As on Se's site in γ-InSe (R3m) (on the 3a site with 3 In neighbours at a mean 2.65 Å) was studied in HSE06 hybrid DFT, where its minimum As–In interatomic distance in charge state 0 equals 2.59 angstrom and its As dopant offset from the lattice site at q = 0 equals 0.17 angstrom.